Computed values

Task: estimate the LAK result for Co5AlTa2 in C222, orthorhombic (remark: doubtful: it includes the strain energy of another functional's geometry).
Answer: mixing enthalpy with respect to I4/mmm TaAl3 and I4/mmm TaCo3 -20.90 meV atom⁻¹